| Formula | Case | Method | Shortest C(adsorbate)-Cu(surface) bond length [Å] |
|---|---|---|---|
| Ni(MeCp)2 adsorbed on bare Cu(111) | associative (non-dissociative) adsorption at 1.14 nm⁻² | rev-vdW-DF2 | 2.45 |